r2SCAN+rVV10 predicts that a (102)-oriented Ag7 Ba8 F8 K1 Te8 surface in I-4m2, #119 (remark: may be polar) has a surface energy γ of 0.53 J/m^2. r2SCAN predicts that a (10-11)-oriented Al2 O6 Sr3 surface in R-3, #148 (remark: may be polar) has a surface energy γ of 1.44 J/m^2. r2SCAN predicts that a (211)-oriented Ba1 Mg11 surface in I41/amd, #141 has a surface energy γ of 0.77 J/m^2. r2SCAN gives a (331)-oriented Heusler MgNi2Sb surface (no spin) (remark: perhaps lowered by a distortion) a surface energy γ of 0.87 J/m^2. r2SCAN predicts that a (101)-oriented Rh1 Ta1 surface in P4/mmm, #123 has a surface energy γ of 2.42 J/m^2. r2SCAN+rVV10 predicts that the (221) surface of ThTaB4 in Cmmm has a surface energy γ of 2.66 J/m^2. r2SCAN gives a (121)-oriented Ga1 Ge1 In1 Y2 surface in Pmc21, #26 a surface energy γ of 1.12 J/m^2. r2SCAN+rVV10 gives a (20-1)-oriented Bi1 In3 S6 surface in P21/m, #11 a surface energy γ of 0.41 J/m^2. LDA gives the (010) surface of Ti3ON in Imm2 a surface energy γ of 1.94 J/m^2. r2SCAN predicts that a (100)-oriented A15 W3Si surface has a surface energy γ of 2.90 J/m^2. r2SCAN gives a (100)-oriented Bi3 In1 S6 surface in P21/m, #11 a surface energy γ of 0.11 J/m^2. r2SCAN gives a (105)-oriented Al1 W2 surface in I4/mmm, #139 a surface energy γ of 2.69 J/m^2.